Calculated properties

r2SCANh gives chalcopyrite MgGeAs₂ a volume of 24.5 Å3/atom.
r2SCAN, against HSE06's band edges predicts that manganese substituting for silicon (Mn_Si) in Cu₂ZnSiTe₂Se₂ [C2, monoclinic] has an ionisation energy of the defect's deepest level with respect to the closer band edge of 0.58 eV.
r2SCAN+rVV10 predicts that SrPtSi₂ (001) [Cmcm, orthorhombic] has a surface energy per unit area of 1.17 J m-2.
r²SCAN predicts that W₅Ge₃ (110) [I4/mcm, tetragonal] has a surface energy per unit area of 1.49 J m-2.
r²SCAN predicts that Hf₅BN₄ (001) [I4/m, tetragonal] has a surface energy per unit area of 1.75 J m-2.
r2SCAN+rVV10 predicts that Hg3Te2S [Imm2] has a Wulff shape elongation of 1.04, a flatness of the equilibrium crystal habit of 1.09, a mean surface energy of the equilibrium morphology of 0.268 J m-2, a nanoparticle formation energy (size 5 nm) of -0.090 eV/atom and a sphericity of the equilibrium crystal shape of 0.91.
LDA gives Mo₅GeB₂ [I4/mcm, tetragonal] a ρ_calc of 9.59 g/cm3, an energy relative to competing phases of 36 meV per atom and a D(EF) of 0.63 per eV per atom.
r²SCAN gives LiIn₃As₂S₂ (001) [P-4m2, tetragonal] a surface energy per unit area of 0.44 J m-2.
an optimally tuned hybrid with spin-orbit coupling predicts that AlGeSe₃ [P-31m, trigonal] has a calculated Eg of 2.47 eV.
HSE06+TS (on r2SCAN+rVV10's structures) gives tetragonal BaSnF₄ (scheme: MBD-FI, parts: layers) an E_exf (HSE06+TS) of 29.9 meV Å⁻².
r2SCAN+rVV10 gives Sn₅S₆ [C2/m, monoclinic] a K0 of 45 GPa.
GGA-PBEsol predicts that Ca7Au(O2)8 [P1] has a volume of 12.4 Å3/atom.
r²SCAN predicts that ScZr₂N₃ [P6₃mc, hexagonal] has a ρ_calc of 6.30 g/cm3, an energy relative to competing phases of 5 meV per atom, an atomization energy per atom of 7.01 eV/atom and a D(EF) of 0.13 per eV per atom.
r²SCAN predicts that Pd₂B (110) [Pnnm, orthorhombic] has a surface energy per unit area of 1.46 J m-2.
r²SCAN predicts that SrB₂O₄ (010) [Pbcn, orthorhombic] has an ionization energy of 6.28 eV.
HSE06 gives Ba₃Ga₃Ge₂TaO₁₄ [P321, trigonal] a calculated Eg of 5.27 eV.